Calculated properties

We ran DFT-r2SCAN on monoclinic ordered Sr0.5Ca0.5N in C2/m (temperature: 300 K) and found that its median phonon group velocity (heat-carrying modes, minimum-κ direction) is 2.1 km s⁻¹ and its median relaxation time τ of the heat carriers in the most thermally resistive direction is 13 ps.